DFT results

Ga<sub>2</sub>O<sub>3</sub> with an amorphous structure, O vacancy (charge +1; the missing O was bonded to 3 Ga; nearest metals Ga at 1.8 Å, Ga at 1.8 Å, Ga at 1.9 Å, Ga at 3.4 Å and Ga at 3.5 Å); HSE06 (remark: not checked against measurements; a learned potential made the glass); energy relative to the average of the states with one more and one fewer electron (positive means this form is never stable): 1.32 eV
amorphous InGaZnO4, O vacancy holding one H (charge 0; as H on metal; the missing O was bonded to 1 In, 1 Ga and 1 Zn; nearest metals Ga at 1.9 Å, Zn at 1.9 Å, In at 2.5 Å, Ga at 2.6 Å and In at 2.9 Å); HSE06 (remark: not checked against measurements; a learned potential made the glass; it may ionize in a larger cell); energy relative to the average of the states with one more and one fewer electron (positive means this form is never stable): 0.68 eV